DFT results

According to PBEsol on HSE06 geometries, the complex formed by a W substitutional on Hf and a Mg substitutional on Hf (WHf–MgHf) in monoclinic HfO$_{2}$ (charge +1, spin 1/2, about C1 symmetry, nucleus: Hf with 7 O at 2.04 to 2.24 Å, 2.24 Å from the atom with the most spin) (remark: this charge is never the stable one; the isotropic part lacks core polarization) has an A$_{iso}$(¹⁷⁷Hf) of -12.5 MHz and a ¹⁷⁷Hf anisotropic hyperfine parameter b (A∥ = a + 2b) of -0.35 MHz.